DFT results

| compound | symmetry | case | functional | DOS within ~0.2 eV of E_F [states/eV per atom] |
|---|---|---|---|---|
| Au8Ag | I4/mmm | -1% uniaxial strain along [110] | HISS | 0.220 |